DFT results

hexagonal ScGaO₃ [P6₃/mmc, #194], uniaxial [0001] strain of +2% by PBE => volume 12 Å³/atom